Computed values

- monoclinic Zn₆S₅Se (100) in C2, monoclinic, t_film = 11.5 Å: r2SCAN meta-GGA computed band gap 2.7 eV
- hexagonal SrIn₂N₂ in P6₃/mmc, hexagonal, In_Sr× defect, 40-atom host supercell, chemical potentials taken from the elemental phases: DFT (PBEsol) (remark: doubtful) energy of formation 3.0 eV
- monoclinic Cu₂ZnSnO₄ in C2/m, monoclinic, Cd_Zn defect, site fraction 1/4: r2SCAN meta-GGA ΔE_sub 0.8 eV
- monoclinic ordered PbTe₀.₂₅Se₀.₇₅ in C2/m, monoclinic: DFT (PBEsol) (remark: doubtful: the cell and its end members may not have kept one structure) PbTe–PbSe mixing energy (Cmcm endmembers as reference) 13.67 meV per atom
- monoclinic AgCu₉ (100) in C2/m, monoclinic, t_film = 8.1 Å: HSE06 hybrid DFT (remark: doubtful) density of states N(E) averaged over approximately EF ± 0.2 eV 0.288 states/eV per atom
- orthorhombic SrAu₂SnS₄ (100) in I222, orthorhombic, t_film = 6.5 Å: HSE06 hybrid DFT computed band gap 3.3 eV
- tetragonal V₃Mo₂Pd in P4/mmm, tetragonal, Mo_V× defect (next to 8 Mo and 6 V), 24-atom host supercell, chemical potentials taken from the elemental phases: r2SCAN meta-GGA energy of formation 0.3 eV
- Cs2PtF6 in P-3m1, (10-10) surface, 10.7 Å film: HSEsol ionization energy 6.9 eV
- V4Au2CN in P-3m1, Si substituting for C, 1 in 4: HSE06 hybrid DFT density of states N(E) averaged over approximately EF ± 0.4 eV 0.523 states/eV per atom
- tetragonal Nb₄O₅ in P4₂/nmc, tetragonal, Bi_Nb defect, site fraction 1/16: DFT (PBEsol) density of states N(E) averaged over approximately EF ± 0.4 eV 0.375 states/eV per atom
- NbNi in P4/mmm, (110) surface, 13.4 Å film: PET-OMat-S (machine-learned potential) surface energy γ 2.2 J/m^2
- orthorhombic Mo₁₀B₅C in Cmme, orthorhombic, middle dopant–dopant configuration: PET-OMat-S (machine-learned potential) (remark: doubtful: the cell, or its vacuum, may be too small for this result) defect–defect interaction energy (negative if attractive) 0.112 eV
- cubic Ti₄Co₇Si₆ in Im3̄m, cubic, Co_Ti× defect, calculated in a cell of 34 atoms: r2SCAN meta-GGA (remark: doubtful: the average over energy may be far from the value at the Fermi level itself, and can even change the other way) density of states N(E) averaged over approximately EF ± 0.4 eV 0.350 states/eV per atom, near-EF spin polarization 7.28 %
- HfW2TiO8 in Imm2, (010) surface, 10.2 Å film: HSE06 hybrid DFT computed band gap 0.0 eV
- rhombohedral TaVCrC₂ (112̄0) in R3m, rhombohedral, t_film = 8.9 Å: HSE06 hybrid DFT net magnetic moment μ 0.4 μ_B/atom
- SrCaSi in F-43m, (110) surface, 10.4 Å film: HSE06 hybrid DFT mean NN distance 3.089 Å, film thickness (nucleus to nucleus) 8.130 Å, minimum interatomic distance 2.989 Å
- trigonal Pb₅CdSe₃Te₃ in P3m1, trigonal, S_Te defect (site 3 of 3), site fraction 1/12: r2SCAN meta-GGA computed largest gap near EF 0.787 eV, computed HOMO-LUMO gap 0.787 eV
- tetragonal V₂MoO₆ (001) in P4₂/mnm, tetragonal, t_film = 16.5 Å: r2SCAN meta-GGA surface energy γ 0.5 J/m^2
- In2GaBi3 in P2/m: MACE-MPA-0 (machine-learned potential) (remark: doubtful) cell volume per atom 29 Å3/atom
- Al5P2Sb3 in I-4m2, (100) surface, 8.3 Å film: SevenNet-l3i5 (machine-learned potential) surface energy γ 0.6 J/m^2
- hexagonal TaMnB₄ in P6/mmm, hexagonal, Cr_Mn defect, site fraction 1/8: r2SCAN meta-GGA density of states N(E) averaged over approximately EF ± 0.4 eV 0.228 states/eV per atom, net magnetic moment of the simulation cell (spin only) 0.035 μB, highest spin moment of any atom 2.704 μB
- hexagonal CsYbS₂ in P6₃/mmc, hexagonal, Se_S defect, site fraction 1/16: HSEsol density of states N(E) averaged over approximately EF ± 0.4 eV 0.632 states/eV per atom
- monoclinic CsBr₂ in C2/m, monoclinic: DFT (PBEsol) bulk modulus K 10 GPa
- InGa4Bi in P6/mmm: DFT (PBEsol) cell parameter a 4.785 Å, c 6.628 Å, calculated density 7.617 g/cm3, mean NN distance 2.916 Å, minimum interatomic distance 2.762 Å
- monoclinic ordered Zr₀.₅Ti₁.₅VSi₃ in Pm, monoclinic, Si_Ti× defect (next to 8 Si and 4 Ti), 24-atom host supercell, chemical potentials taken from the elemental phases: r2SCAN meta-GGA energy of formation 2.0 eV
- rhombohedral ordered Ga₀.₈Al₀.₂P₀.₂Sb₀.₈ in R3m, rhombohedral: N12 density of states N(E) averaged over approximately EF ± 0.4 eV 0.051 states/eV per atom
- Y6PdBi2 in P31m, neutral Y vacancy (11-fold site), 27-atom cell: HISS density of states N(E) averaged over approximately EF ± 0.4 eV 0.806 states/eV per atom
- tetragonal NbPd₂Al in P4/mmm, tetragonal, Hg_Al defect, site fraction 1/8: MS-B86bl (remark: doubtful: the average over energy may be far from the value at the Fermi level itself, and can even change the other way) density of states N(E) averaged over approximately EF ± 0.4 eV 0.603 states/eV per atom
- trigonal YScPd₂Ga₂ in P3̄m1, trigonal: MS1 density of states N(E) averaged over approximately EF ± 0.2 eV 0.546 states/eV per atom
- Hf₃PtS₈, Pt_Hf× defect (site 1 of 2) in a sheet, calculated in a cell of 36 atoms: DFT (PBEsol) electron affinity χ 5.0 eV
- CaMoO4 in I41/amd, neutral O vacancy, 48-atom cell: r2SCAN meta-GGA average outward movement of the atoms coordinating the defect site 0.206 Å, maximum host-atom displacement 0.215 Å
- Mg2Hf2Ti in I4/mmm: HSE06 hybrid DFT computed band gap 0.0 eV